HfO$_2$ (amorphous), one H2 molecule by r²SCAN on r²SCAN+rVV10 geometries (remark: not checked against measurements; a learned potential made the glass; for the intact gas, which may also react with the glass; in some cells the gas reacts beyond the saddle, or a lower path may be missing) => activation energy for permeation, from the gas phase to the top of the easiest path through the glass (median of 5 cells) 2.06 eV, activation energy for diffusion, from the most stable site to the top of the easiest path through the glass (median of 5 cells) 1.82 eV
amorphous SiBCN with 8% H (modelled as Si28B24N54C8H10), one CH4 molecule, at one cell's bottleneck, in a ring of 4 Si, 3 B and 7 N atoms, centred 1.54 Å from the nearest atom of the undisturbed glass, closest contact H to B 1.56 Å by rev-vdW-DF2 on r²SCAN+rVV10 geometries (remark: not checked against measurements; the glass is a bond-switching model; for the intact gas, which may also react with the glass) => overall permeation barrier along the optimal minimum-energy path (MEP) through the glass, referenced to the isolated gas species 4.70 eV
hydrogenated amorphous silicon carbonitride (SiCN:H) with 39% H (modelled as Si36N22C28H54), one N2 molecule, at one cell's bottleneck, in a ring of 13 Si, 10 C and 3 N atoms, centred 1.78 Å from the nearest atom of the undisturbed glass, closest contact N to H 2.28 Å by r²SCAN on r²SCAN+rVV10 geometries (remark: not checked against measurements; the glass is a bond-switching model) => overall permeation barrier along the optimal minimum-energy path (MEP) through the glass, referenced to the isolated gas species 0.70 eV, E$_a$ for diffusion (highest transition state on the easiest route through the glass vs. the most stable site) 0.74 eV
Si$_{27}$C$_{18}$O$_{45}$H$_{54}$ model of organosilicate glass (SiCOH) with a methyl-to-silicon ratio of 2:3, one CO molecule by r²SCAN+rVV10 (remark: not checked against measurements; the glass is a bond-switching model; in some cells a lower path may be missing, or the top is approximate, as no saddle converged, or one of the path's saddles is unconfirmed, so the barrier may be too low) => activation energy for permeation, from the gas phase to the top of the easiest path through the glass (median of 5 cells) 0.13 eV, permeation activation energy E$_P$ including zero-point energy (highest point of the easiest path across the glass, gas-phase reference, 5-cell median) 0.16 eV, activation energy for diffusion, from the most stable site to the top of the easiest path through the glass (median of 5 cells) 0.40 eV, activation energy for diffusion with ZPE correction (peak of the most favourable route through the glass, measured from the lowest-energy site, median across 5 cells) 0.40 eV
amorphous SiO2 of ordinary density, built by bond switching, one CH4 molecule, at one cell's bottleneck, in a ring of 7 Si and 7 O atoms, centred 2.23 Å from the nearest atom of the undisturbed glass, closest contact H to O 1.95 Å by rev-vdW-DF2 on r²SCAN+rVV10 geometries (remark: not checked against measurements; the glass is a bond-switching model) => overall permeation barrier along the optimal minimum-energy path (MEP) through the glass, referenced to the isolated gas species 1.44 eV, E$_a$ for diffusion (highest transition state on the easiest route through the glass vs. the most stable site) 1.58 eV
amorphous fluorinated silicon oxide (SiOF) with 7 at.% fluorine (simulation cell Si$_{36}$F$_8$O$_{68}$), one N2 molecule, at one cell's bottleneck, in a ring of 8 Si and 8 O atoms, centred 2.42 Å from the nearest atom of the undisturbed glass, closest contact N to O 2.73 Å by PBE0-D3(BJ) on r²SCAN+rVV10 geometries (remark: not checked against measurements; the glass is a bond-switching model) => overall permeation barrier along the optimal minimum-energy path (MEP) through the glass, referenced to the isolated gas species 0.36 eV, E$_a$ for diffusion (highest transition state on the easiest route through the glass vs. the most stable site) 0.62 eV
BPSG with an atomic ratio B:P:Si = 3:2:14 (modeled as Si$_{28}$B$_6$P$_4$O$_{75}$), one NO molecule, at one cell's bottleneck, in a ring of 4 Si, 1 B, 2 P and 7 O atoms, centred 1.88 Å from the nearest atom of the undisturbed glass, closest contact N to O 2.33 Å by r²SCAN+rVV10 (remark: not checked against measurements; the glass is a bond-switching model; the search can miss sites where the gas takes an electron or reacts) => overall permeation barrier along the optimal minimum-energy path (MEP) through the glass, referenced to the isolated gas species 0.93 eV, E$_a$ for diffusion (highest transition state on the easiest route through the glass vs. the most stable site) 1.29 eV, zero-point energy correction to the permeation barrier 0.06 eV
hydrogenated amorphous carbon (a-C:H) with 36% H (modelled as C96H54), one CH4 molecule, at one cell's bottleneck, centred 1.52 Å from the nearest atom of the undisturbed glass, closest contact H to H 1.38 Å by PBE0-D3(BJ) on r²SCAN+rVV10 geometries (remark: not checked against measurements; the glass is a bond-switching model) => overall permeation barrier along the optimal minimum-energy path (MEP) through the glass, referenced to the isolated gas species 3.49 eV, E$_a$ for diffusion (highest transition state on the easiest route through the glass vs. the most stable site) 3.85 eV
a-SiC:H (42 at.% H, Si$_{40}$C$_{44}$H$_{60}$), one NH3 molecule, at one cell's bottleneck, centred 1.47 Å from the nearest atom of the undisturbed glass, closest contact H to H 1.58 Å by r²SCAN on r²SCAN+rVV10 geometries (remark: not checked against measurements; the glass is a bond-switching model; a lower path may be missing) => overall permeation barrier along the optimal minimum-energy path (MEP) through the glass, referenced to the isolated gas species 2.07 eV, E$_a$ for diffusion (highest transition state on the easiest route through the glass vs. the most stable site) 1.84 eV
Si$_4$O$_5$N$_2$ (amorphous), one NH3 molecule, at one cell's bottleneck, in a ring of 8 Si, 4 N and 4 O atoms, centred 1.95 Å from the nearest atom of the undisturbed glass, closest contact H to O 2.32 Å by PBE0-D3(BJ) on r²SCAN+rVV10 geometries (remark: not checked against measurements; a learned potential made the glass) => overall permeation barrier along the optimal minimum-energy path (MEP) through the glass, referenced to the isolated gas species 0.61 eV, E$_a$ for diffusion (highest transition state on the easiest route through the glass vs. the most stable site) 2.61 eV
amorphous SiOCN with 11 at.% H (Si$_{40}$O$_{40}$N$_{18}$C$_{10}$H$_{14}$ model), one Xe atom, at one cell's bottleneck, in a ring of 8 Si, 1 C, 2 N and 5 O atoms, centred 2.14 Å from the nearest atom of the undisturbed glass, closest contact Xe to H 2.49 Å by r²SCAN on r²SCAN+rVV10 geometries (remark: not checked against measurements; the glass is a bond-switching model) => overall permeation barrier along the optimal minimum-energy path (MEP) through the glass, referenced to the isolated gas species 1.90 eV, E$_a$ for diffusion (highest transition state on the easiest route through the glass vs. the most stable site) 1.71 eV
H-free amorphous silicon oxycarbide with 9 at.% C (Si$_{42}$C$_{10}$O$_{64}$ model), one CH4 molecule, at one cell's bottleneck, in a ring of 8 Si, 2 C and 6 O atoms, centred 1.42 Å from the nearest atom of the undisturbed glass, closest contact H to O 2.03 Å by r²SCAN+rVV10 (remark: not checked against measurements; the glass is a bond-switching model) => overall permeation barrier along the optimal minimum-energy path (MEP) through the glass, referenced to the isolated gas species 4.46 eV, E$_a$ for diffusion (highest transition state on the easiest route through the glass vs. the most stable site) 4.83 eV, zero-point energy correction to the permeation barrier 0.20 eV